crystal  system  theory  remark  result
bare tungsten(110)  reaction Hf(MeCp)2Me2 → C14H19Hf* + H* (by C-H scission; Hf(MeCp)2Me2 = dimethylbis(methylcyclopentadienyl)hafnium) at a full inhibitor layer of bis(dimethylamino)dimethylsilane (bound by SiMe2(NMe2)2 → SiC4H12N* + C2H6N*; 1.3 per nm²), less one molecule per cell,, 1.48 nm² cell  optB88-vdW//r2SCAN+rVV10  not checked against measurements  reaction energy before product desorption, relative to the separated reactants -2.06 eV
amorphous HfO2 with 6.7 OH/nm²  reaction O-H* + Hf(NMe2)4 → O-Hf(NMe2)3* + HNMe2 (Hf(NMe2)4 = tetrakis(dimethylamido)hafnium) at a full inhibitor layer of butanoic acid (bound by nPrCOOH + OH* → C4H7O2* + H2O; 5.0 per nm²), 1.19 nm² cell, gas at 10 Pa  transition-state theory on HSE06-D3(BJ)//r2SCAN+rVV10  not checked against measurements; from a constrained structure, not a true saddle; one patch of a glass that a learned potential made; with estimated vibrations  log k (base 10, k in s⁻¹) for the surface reaction from the adsorbed state at 250 °C -49.6
bare copper(110)  reaction [C6H6N]* + MoO2Cl2 → Cl* + [C6H6N]MoO2Cl at a full inhibitor layer of aniline (bound by aniline → C6H6N* + ½ H2; 3.7 per nm²), 1.08 nm² cell  r2SCAN+rVV10  not checked against measurements  ΔEr for non-interacting reactants going to non-interacting products -0.27 eV
amorphous SiO2 with 4.1 OH/nm²  reaction O-H* + AlH3(NMe3) → O-AlH2(NMe3)* + H2 (AlH3(NMe3) = trihydrido(trimethylamine)aluminium) at a full inhibitor layer of (dimethylamino)trimethylsilane (bound by SiMe3(NMe2) + H* → SiC3H9* + C2H7N; 2.8 per nm²), less one molecule per cell,, 1.45 nm² cell, gas at 10 Pa  transition-state theory on ωB97M-V//r2SCAN+rVV10  not checked against measurements; one patch of a glass that a learned potential made; the slab has a lower form; with estimated vibrations  log10 of the net turnover frequency in s⁻¹ at 150 °C, neglecting competing reactions -3.8; log10 of the net turnover frequency in s⁻¹ at 250 °C, neglecting competing reactions -3.2; log10 of the net turnover frequency in s⁻¹ at 350 °C, neglecting competing reactions -2.9
bare W-terminated WC(0001)  reaction HfCp(NMe2)3 → C11H22HfN3* + H* (by C-H scission; HfCp(NMe2)3 = (cyclopentadienyl)tris(dimethylamido)hafnium), 0.88 nm² cell, gas at 10 Pa  transition-state theory on rev-vdW-DF2//r2SCAN+rVV10  this method missed its lab check on sticking probabilities; crowded by its periodic images  Arrhenius Ea of the reaction from the adsorbed state at 250 °C 0.40 eV; log k (base 10, k in s⁻¹) for the surface reaction from the adsorbed state at 250 °C 9.2; lg(k_rev/s⁻¹), T = 250 °C -4.6; log10 of the reactive sticking probability at 250 °C 0.0
amorphous Al2O3 with 7.2 OH per nm² after the reaction O-H* + Mo(PhEt)2 → O-Mo(PhEt)(PhEt·H)*  H2 adsorbed, 2.22 nm² cell  transition-state theory on HSE06-D3(BJ)//r2SCAN+rVV10  not checked against measurements; one patch of a glass that a learned potential made; the slab has a lower form  log10 of the molecular desorption rate constant in s⁻¹ at 150 °C 12.5; log10 of the molecular desorption rate constant in s⁻¹ at 250 °C 12.5; log10 of the molecular desorption rate constant in s⁻¹ at 350 °C 12.5; log10 of the molecular desorption rate constant in s⁻¹ at 450 °C 12.5
bare TiN(100)  tris(acetylacetonato)iridium adsorbed, 1.78 nm² cell  transition-state theory on optB88-vdW//r2SCAN+rVV10  not checked against measurements; the adsorbed molecule has a nearly broken bond  Arrhenius desorption activation energy of the intact molecule at 250 °C 3.59 eV; log10 of the molecular desorption rate constant in s⁻¹ at 150 °C -20.8; log10 of the molecular desorption rate constant in s⁻¹ at 250 °C -12.6; log10 of the molecular desorption rate constant in s⁻¹ at 350 °C -7.1; log10 of the molecular desorption rate constant in s⁻¹ at 450 °C -3.1
(0001)-oriented Ru with a (2×2) superstructure of hcp-bound O (one O per four surface Ru atoms)  reaction Ru(tmm)(CO)3 → Ru(tmm)(CO)2* + CO* (Ru(tmm)(CO)3 = tricarbonyl(trimethylenemethane)ruthenium) at a full inhibitor layer of (dimethylamino)trimethylsilane (bound by SiMe3(NMe2) → SiC3H9* + C2H6N*; 1.1 per nm²), less one molecule per cell,, 1.76 nm² cell, gas at 10 Pa  transition-state theory on optB88-vdW//r2SCAN+rVV10  not checked against measurements; with estimated vibrations  Arrhenius Ea of the reaction from the adsorbed state at 250 °C 0.28 eV; log k (base 10, k in s⁻¹) for the surface reaction from the adsorbed state at 250 °C 10.4; lg(k_rev/s⁻¹), T = 250 °C 6.5; log10(forward TOF / s⁻¹) at 250 °C, without the back reaction 4.2
Mo(110), with half a layer of O in threefold hollows (2×1)  reaction Hf(NMe2)4 → C8H23HfN4* + H* (by C-H scission, on the surface's metal atoms; Hf(NMe2)4 = tetrakis(dimethylamido)hafnium) at a full inhibitor layer of aniline (bound by aniline → C6H6N* + ½ H2; 3.9 per nm²), less one molecule per cell,, 1.82 nm² cell, gas at 10 Pa  transition-state theory on r2SCAN+rVV10  not checked against measurements; with estimated vibrations  Arrhenius Ea of the reaction from the adsorbed state at 250 °C 0.53 eV; log10 of the pre-exponential factor for the reaction from the adsorbed state in s⁻¹ at 250 °C 7.8; log k (base 10, k in s⁻¹) for the surface reaction from the adsorbed state at 250 °C 2.7; lg(k_rev/s⁻¹), T = 250 °C 10.4; log10 of the reactive sticking probability at 250 °C -8.6
clean C54-TiSi2(001) surface  tetrakis(dimethylamido)hafnium adsorbed on a full inhibitor layer of ethanol (bound by EtOH → C2H5O* + H*; 5.1 per nm²), 1.57 nm² cell  rev-vdW-DF2//r2SCAN+rVV10  not checked against measurements; the slab has a lower form  E_ads of the molecule (negative = bound) -0.50 eV
hydroxylated hexagonal La2O3(0001), with 10.0 OH per nm²  reaction [C4H9S]* + Hf(NMe2)4 → NMe2* + [C4H9S]Hf(NMe2)3 (Hf(NMe2)4 = tetrakis(dimethylamido)hafnium) at a full inhibitor layer of butanethiol (bound by BuSH + OH* → C4H9S* + H2O; 5.8 per nm²), 1.20 nm² cell  r2SCAN+rVV10  not checked against measurements; from a constrained structure, not a true saddle; the slab has a lower form; the surface has many forms, and lower ones may exist  apparent activation energy relative to the separated reactants 8.73 eV; ΔE‡ (from the adsorbed state) 9.36 eV
model native oxide of Mo: a-MoO3, 4.1 OH nm⁻²  reaction O-H* + HfCl4 → O-HfCl3* + HCl at a full inhibitor layer of ethanol (bound by EtOH + OH* → C2H5O* + H2O; 3.4 per nm²), less one molecule per cell,, 1.46 nm² cell  optB88-vdW//r2SCAN+rVV10  not checked against measurements; one patch of a glass that a learned potential made  ΔEr for non-interacting reactants going to non-interacting products -0.18 eV
amorphous Si2N2O with 1.7 NH2, 3.4 OH and 3.4 NH per nm²  reaction Ru(dmbd)(CO)3 → Ru(dmbd)(CO)2* + CO (Ru(dmbd)(CO)3 = tricarbonyl(2,3-dimethylbutadiene)ruthenium), 1.18 nm² cell  HSE06-D3(BJ)//r2SCAN+rVV10  not checked against measurements; its edge-sharing tetrahedra may be unusually reactive; one patch of a glass that a learned potential made; the slab has a lower form  reaction energy before product desorption, relative to the separated reactants 0.56 eV; ΔEr for non-interacting reactants going to non-interacting products 0.80 eV; gaseous product desorption energy 0.23 eV
amorphous Si3N4 with 4.3 NH2 and 4.3 NH per nm²  reaction N-H* + Ir(MeCp)(chd) → N-Ir(chd)* + MeCpH (Ir(MeCp)(chd) = (1,3-cyclohexadiene)(methylcyclopentadienyl)iridium), 1.16 nm² cell  optB88-vdW//r2SCAN+rVV10  r2SCAN+rVV10 missed its lab check on barriers; a higher saddle may lie on the way; its edge-sharing tetrahedra may be unusually reactive; one patch of a glass that a learned potential made; the slab has a lower form  ΔE‡ (from the adsorbed state) 1.78 eV; apparent activation energy relative to the separated reactants 0.70 eV
bare NiSi(010), in the setting Pnma, whose b is the shortest axis  reaction Ru(tmm)(CO)3 → Ru(tmm)(CO)2* + CO* (Ru(tmm)(CO)3 = tricarbonyl(trimethylenemethane)ruthenium) at a full inhibitor layer of butanethiol (bound by BuSH → C4H9S* + H*; 4.4 per nm²), less one molecule per cell,, 1.13 nm² cell  r2SCAN+rVV10  the reference layer relaxed to a lower form; the slab has a lower form  Bader net atomic charge of the reacting Si at the saddle point 0.87 e; Bader net atomic charge of the reacting Ru at the saddle point 0.81 e; Bader net atomic charge of the reacting C at the saddle point 0.47 e